Simulation summary

Co1 Pt3 (Pm-3m) (biaxially strained by +3% in the (001) plane) was studied in MEAM (force field), where its energy relative to the unstrained cell equals 16.69 meV/atom and its mean in-plane stress, positive in tension equals 6.449 GPa.